Calculated properties

| Formula | Space group | Functional | Computed minimum direct energy gap [eV] | Mass density [g/cc] | Energy relative to competing phases [meV/atom] |
|---|---|---|---|---|---|
| rhombohedral Li₂HfTiRhIrGeSi | R3m | r²SCANh | 2.18 | 9.46 | 13 |